| Formula | Symmetry | Case | Method | Result |
|---|---|---|---|---|
| Ge2Si5C | Pmm2 | neutral C vacancy (V_C), 32-atom supercell | DFT (PBEsol) | density of states within about 0.4 eV of the Fermi level 0.179 states/eV per atom |
| (11-20)-oriented AlGa2As3 surface | P3m1 | film thickness 4.0 Å | r2SCAN meta-GGA | theoretical band gap 2.0 eV |
| indium metal (In) | - | slab cut parallel to the (001) plane, ca. 12 Å thick, outermost indium exchanged for scandium | DFT (PBEsol) | work function 3.2 eV |
| Zr5AsSb3 | P63/mcm | - | DFT-LDA | volume 20 Å³ per atom |